[PET-OMAD-S (machine-learned potential)] MoSi2-type Ti2Pd (I4/mmm), under uniaxial strain of -1.5% in the [100] direction (remark: without LO-TO splitting): highest phonon wavenumber at q = 0 (without LO–TO splitting) = 312 cm-1
[HSE06+D3] CaN2Cl2 (C2/m), +2.4% biaxial strain in the (001) plane, other dimensions held (remark: without LO-TO splitting): highest phonon wavenumber at q = 0 (without LO–TO splitting) = 2552 cm-1
[HSE06] ScGa2AlN4 (Cmmm) (remark: without LO-TO splitting): highest phonon wavenumber at q = 0 (without LO–TO splitting) = 716 cm-1
[PBEsol] Rb2SiP2 (Ibam) (remark: without LO-TO splitting): highest phonon wavenumber at q = 0 (without LO–TO splitting) = 477 cm-1